| formula | system | functional | remark | result |
|---|---|---|---|---|
| the (314) twin boundary in C11b MoSi2 | - | PBEsol + Landauer transport | the same calculation in r2SCAN missed its lab check on pure metals' clean boundaries; sensitive to the cell, as the crystal has few channels | specific resistance 11.8 fΩ m²; mean electron reflection probability 63.0 %; Landauer conductance per area 0.05323 ×10¹⁵ S/m² |
| Si substituting for Co at the asymmetric 61.9° grain boundary (1 -5 5)/(-7 -1 1) (Σ17) in fluorite CoSi2 | minimum-energy configuration among those tested, 7.93 antisite atoms/nm² | LAK + Landauer transport | the same calculation in r2SCAN missed its lab check on pure metals' clean boundaries; a lower structure may exist; may depend on the cell's size; may not be converged | specific resistance 3.07 fΩ m²; mean electron reflection probability (incident from the (1 -5 5) grain) 71.0 %; mean electron reflection probability (incident from the (-7 -1 1) grain) 70.6 %; Landauer conductance per area 0.2309 ×10¹⁵ S/m² |
| Mo (bcc)/Ir (fcc) heterojunction with (110)/(111) interface planes | intermixed interface with ~25% of atoms randomly swapped between its two planes, lowest-energy of 3 small models, bottom crystal first, 14:15 matched surface cells, up to 1.1% strain, close-packed rows mutually rotated by 11° | LAK + Landauer transport | the same calculation in r2SCAN missed its lab check on sharp joins of pure metals; the mixing is imposed, and needn't be stable | specific resistance 1.05 fΩ m²; mean electron reflection probability (incident from the lower Mo) 49.6 %; mean electron reflection probability (incident from the upper Ir) 69.3 %; Landauer conductance per area 0.5686 ×10¹⁵ S/m² |
| the Σ29 (730)[001] symmetric tilt grain boundary in fcc Rh | - | PBEsol + Landauer transport | the same calculation in r2SCAN missed its lab check | specific resistance 0.464 fΩ m²; mean electron reflection probability 52.1 %; Landauer conductance per area 1.123 ×10¹⁵ S/m² |
| 28° (-5 5 -6)/(-1 1 -4) asymmetric grain boundary in θ-CuAl2 | - | r2SCAN + Landauer transport | this method missed its lab check on pure metals' clean boundaries; may not be converged | specific resistance 1.21 fΩ m²; mean electron reflection probability (incident from the (-5 5 -6) grain) 53.6 %; mean electron reflection probability (incident from the (-1 1 -4) grain) 57.1 %; Landauer conductance per area 0.4564 ×10¹⁵ S/m² |
| the C11b WSi2(110) / 7.1 C atoms per nm² / C11b WSi2(110) junction | listed from the bottom up, close-packed rows parallel | PBEsol + Landauer transport | the same calculation in r2SCAN missed its lab check on sharp joins of pure metals; an idealized interface; sensitive to the cell, as the crystal has few channels; a lower structure may exist | specific resistance 6.06 fΩ m²; mean electron reflection probability 45.4 %; Landauer conductance per area 0.07499 ×10¹⁵ S/m² |
| Al-terminated θ-CuAl2(110) / 4 atomic planes of rock-salt TiN(001) / Al-terminated θ-CuAl2(110) junction | bottom layer first, near-coincidence cell with 5, 12 and 5 surface unit cells, strain no more than 2.8%, twist angles between neighbouring crystals' close-packed directions θ1 = 16°, θ2 = 16° | r2SCAN + Landauer transport | this method missed its lab check on sharp joins of pure metals; an idealized interface; may not be converged; a lower structure may exist | specific resistance 3.13 fΩ m²; mean electron reflection probability 73.7 %; Landauer conductance per area 0.2351 ×10¹⁵ S/m² |
| the Σ35 (513)[11-2] symmetric tilt grain boundary in CsCl-type NiAl | - | LAK + Landauer transport | the same calculation in r2SCAN missed its lab check on pure metals' clean boundaries | specific resistance 0.786 fΩ m²; mean electron reflection probability 44.7 %; Landauer conductance per area 0.5688 ×10¹⁵ S/m² |